| Formula | Case | Method | Remark | out-of-plane polarisation at the film centre normalised to the bulk value [%] |
|---|---|---|---|---|
| metal-ferroelectric-metal stack of (001)-oriented Pca2_1 ZrO2 and Si-terminated NiSi2(001) at zero bias | tFE = 8 cation layers, NiSi2 (fluorite type) strained to match the FE, single domain, abrupt electrode/FE interfaces, P = 0 for cubic fluorite | r2SCAN+rVV10 | not checked against measurements; the electrode is strained by up to 5.8%; an electrode reconstructed | 99 |
| Rh(111)/wz-ZnO(0001)/Rh(111) heterostructure under short-circuit conditions | single-domain film of 8 cation layers, abrupt interfaces, fcc-Rh coherently strained to the film | r2SCAN+rVV10 | not checked against measurements; carriers spilled into the film in r2SCAN+rVV10, so barriers and fields reflect a pinned band edge, not the interface | 102 |
| shorted KNbO3 FeCAP (P4mm phase, (001) orientation) with SrO-terminated SrNbO3(001) on both sides | ferroelectric thickness 17 cation layers, NbO2 terminal planes, cubic perovskite SrNbO3 contacts strained to match the film, ideally abrupt interfaces, one domain | r2SCAN+rVV10 | not checked against measurements; carriers spilled into the film in r2SCAN+rVV10, so barriers and fields reflect a pinned band edge, not the interface | 33 |
| shorted BaTiO3 FeCAP (P4mm phase, (001) orientation) with RuO2-terminated SrRuO3(001) on both sides | ferroelectric thickness 25 cation layers, BaO terminal planes, cubic perovskite SrRuO3 contacts strained to match the film, ideally abrupt interfaces, one domain | r2SCAN+rVV10 | not checked against measurements; a band edge is near the Fermi level in r2SCAN+rVV10, so carriers may spill into the film | 77 |
| a shorted capacitor of wurtzite Al0.67Sc0.33N (0001) between N-ended WN(0001) electrodes | 8 cation planes thick, ordered alloy with zigzag chains of the rarer cation, NiAs-type WN strained to fit the film, abrupt single-domain model | r2SCAN+rVV10 | not checked against measurements; an electrode reconstructed; a band edge is near the Fermi level in r2SCAN+rVV10, so carriers may spill into the film | 102 |
| tetragonal (P4mm) BaTiO3(001) sandwiched between short-circuited Fe(001) electrodes | abrupt interfaces, bcc Fe metal strained to match a single-domain, BaO-terminated film of 17 cation planes | r2SCAN+rVV10 | not checked against measurements; carriers spilled into the film in r2SCAN+rVV10, so barriers and fields reflect a pinned band edge, not the interface | 71 |
| a shorted capacitor of wurtzite AlN (0001) between N-ended HfN(111) electrodes | 8 cation planes thick, rock-salt HfN strained to fit the film, abrupt single-domain model | r2SCAN+rVV10 | not checked against measurements | 103 |
| shorted capacitor of (0001)-oriented wurtzite-type AlN with (001)-oriented, SrO-terminated SrNbO3 electrodes | 8 cation layers in the film, cubic perovskite-type SrNbO3 strained to the film's in-plane lattice, sharp-interface monodomain model | r2SCAN+rVV10 | not checked against measurements; the electrode is strained by up to 5.7%; an electrode reconstructed | 92 |
| Mo(110)/wz-AlN(0001)/Mo(110) heterostructure under short-circuit conditions | tFE = 8 cation layers, Mo (bcc) strained to the FE, abrupt interfaces, single domain | r2SCAN+rVV10 | not checked against measurements | 101 |
| (001)-oriented ferroelectric BaTiO3 film (P4mm) sandwiched between short-circuited iridium-terminated IrAl(001) electrodes | 17 cation layers, BaO-terminated, CsCl-type IrAl strained to match the film, abrupt interfaces, single domain | r2SCAN+rVV10 | not checked against measurements; the electrode is strained by up to 6.2%; carriers spilled into the film in r2SCAN+rVV10, so barriers and fields reflect a pinned band edge, not the interface | 121 |
| tetragonal (P4mm) PbTiO3(001) sandwiched between short-circuited Pt(001) electrodes | single-domain TiO2-terminated slab at -1% biaxial misfit strain, 17 cation layers thick, fcc Pt constrained to the slab's in-plane lattice, abrupt contacts | r2SCAN+rVV10 | not checked against measurements | 100 |
| slab of hexagonal wurtzite AlN(0001) in contact on both sides with the B-terminated surface of short-circuited TiB2(0001) electrodes | tFE = 8 cation layers, TiB2 (AlB2 type) strained to match the FE, single domain, abrupt metal/FE interfaces | r2SCAN+rVV10 | not checked against measurements | 102 |
| a shorted capacitor of wurtzite Al0.67Sc0.33N (0001) between Pt(111) electrodes | 8 cation planes thick, ordered alloy with zigzag chains of the rarer cation, at +2% biaxial strain, fcc Pt strained to fit the film, abrupt single-domain model | r2SCAN+rVV10 | not checked against measurements | 101 |
| a shorted capacitor of wurtzite Al0.67Sc0.33N (0001) between Pd(111) electrodes | 8 cation planes thick, ordered alloy with zigzag chains of the rarer cation, fcc Pd strained to fit the film, abrupt single-domain model | r2SCAN+rVV10 | not checked against measurements | 98 |
| wurtzite-phase AlN (0001) layer between two grounded Ta-terminated TaC (111) contacts | thickness 8 cation planes, B1-TaC strained in plane to the ferroelectric, atomically sharp interfaces, monodomain | r2SCAN+rVV10 | not checked against measurements | 98 |
| orthorhombic (Pca2_1) ZrO2(001) ferroelectric capacitor with Ag(111) electrodes at zero bias | single-domain slab with 8 cation planes, fcc silver strained to fit it, atomically abrupt interfaces, polarization measured from the cubic fluorite structure | r2SCAN+rVV10 | not checked against measurements; the electrode is strained by up to 5.3% | 100 |